compound; symmetry; case; theory; remark; result
KNa2VO4; -; (100) film, about 14 Å thick (on the ordered crystal's own axes), with S for the outermost O; GGA-PBEsol; -; "average nearest-neighbor distance 2.015 Å; separation of the outermost nuclei along the surface normal 14.34 Å; substituent–host nearest-neighbor distance in the film 2.147 Å"
Fe₂Ti₄As₃; #38; (010) surface, slab thickness = 22.1 Å; r²SCAN; doubtful; "average nearest-neighbor distance 2.496 Å; film thickness measured between the outermost atomic centers 21.60 Å; minimum interatomic distance 2.379 Å"
La4GeP2; Cmcm; (010) surface, 13.7 Å film; r²SCAN; -; "average nearest-neighbor distance 2.877 Å; film thickness measured between the outermost atomic centers 12.77 Å; minimum interatomic distance 2.712 Å"
AgNbSe3; Cmcm; (100) surface, 6.9 Å film; r²SCAN; -; "average nearest-neighbor distance 2.547 Å; film thickness measured between the outermost atomic centers 5.940 Å; minimum interatomic distance 2.367 Å"